Computed values

HfTi2S3 (P-62c) was studied in rev-vdW-DF2 (remark: doubtful: it includes the strain energy of another functional's geometry), where its E_mix (ref. TiS and HfS, both P-6m2) equals -0.955 meV/atom.
Within SCAN, Hf5TiS6 (P-62m) (remark: doubtful: it includes the strain energy of another functional's geometry) is found to have an E_mix (ref. TiS and HfS, both P-6m2) of 4.084 meV/atom.